Simulation summary

| compound | symmetry | system | method | net spin moment [μB/atom] |
|---|---|---|---|---|
| monoclinic Fe2NiPtB4 | Pm, #6 | ε_biax = -3% in the (001) plane, all other strains zero | PBEsol | 0.05 |
| BaCo<sub>2</sub>As<sub>2</sub> | I4/mmm | - | PBEsol | 0.16 |
| Mo3MnC3 | Cmcm | - | PBE | 0.00 |
| Co<sub>3</sub>SeSn<sub>2</sub>S | R3m | - | RPBE | 0.12 |
| MnZnTe<sub>2</sub> | R-3m | - | WC | 0.94 |
| VGe3 | Pm-3n | +1.5% uniaxial strain along [111] | r2SCAN | 0.48 |
| Ag2MnC2O6 | P21/c | - | PBE+U | 0.00 |
| SbFeO<sub>2</sub>F<sub>2</sub> | C2/c | at 8 GPa | r2SCAN | 0.00 |